Calculated properties

Calculations on a-Sr0.9Ga0.1O1.05/GaN with dielectric-dependent PBE0 (remark: a learned potential made the glass) yield a theoretical gate dielectric bandgap of 4.529 eV.
With dielectric-dependent PBE0, we obtain for a-Si0.8B0.2O1.9/4H-SiC (remark: a learned potential made the glass) a theoretical gate dielectric bandgap of 10.118 eV.
With dielectric-dependent PBE0, we obtain for amorphous Hf0.7Al0.3O1.85 on 4H-SiC (remark: a learned potential made the glass) a theoretical gate dielectric bandgap of 6.378 eV.
With dielectric-dependent PBE0, we obtain for amorphous Sm0.7B0.3O1.5 on GaN (remark: a learned potential made the glass; 4f levels left out) a theoretical gate dielectric bandgap of 6.120 eV.
With dielectric-dependent PBE0, we obtain for amorphous Mg0.8La0.2O1.1 on GaN (remark: a learned potential made the glass) a theoretical gate dielectric bandgap of 5.429 eV.
Calculations on amorphous Zr0.6Al0.4O1.8 on monolayer MoS2 with dielectric-dependent PBE0 (remark: a learned potential made the glass; this method failed its lab check) yield a theoretical gate dielectric bandgap of 6.080 eV.
Calculations on a-Ba0.8La0.2O1.1/GaN with dielectric-dependent PBE0 (remark: a learned potential made the glass) yield a theoretical gate dielectric bandgap of 4.205 eV.
With dielectric-dependent PBE0, we obtain for a-Al0.8Si0.2O1.6/GaN (remark: a learned potential made the glass) a theoretical gate dielectric bandgap of 7.533 eV.
With dielectric-dependent PBE0, we obtain for a-Ba0.9Hf0.1O1.1/Ge (remark: a learned potential made the glass; this method failed its lab check) a theoretical gate dielectric bandgap of 4.102 eV.
Calculations on a-Ho0.8Ta0.2O1.7/Si with dielectric-dependent PBE0 (remark: a learned potential made the glass; this method failed its lab check; 4f levels left out) yield a theoretical gate dielectric bandgap of 5.862 eV.
With dielectric-dependent PBE0, we obtain for a-Hf2Ta2O9/4H-SiC (remark: a learned potential made the glass) a theoretical gate dielectric bandgap of 5.877 eV.
Calculations on a-Ti0.7Ga0.3O1.85/4H-SiC with dielectric-dependent PBE0 (remark: a learned potential made the glass) yield a theoretical gate dielectric bandgap of 5.020 eV.
Calculations on a-SiZnO3/4H-SiC with dielectric-dependent PBE0 (remark: a learned potential made the glass) yield a theoretical gate dielectric bandgap of 6.405 eV.
With dielectric-dependent PBE0, we obtain for a-Ti0.8Y0.2O1.9/GaN (remark: a learned potential made the glass) a theoretical gate dielectric bandgap of 4.926 eV.
Calculations on amorphous Ga0.7Al0.3O1.5 on GaN with dielectric-dependent PBE0 (remark: a learned potential made the glass) yield a theoretical gate dielectric bandgap of 5.378 eV.
Calculations on a-Ga0.9Si0.1O1.55/4H-SiC with dielectric-dependent PBE0 (remark: a learned potential made the glass) yield a theoretical gate dielectric bandgap of 5.165 eV.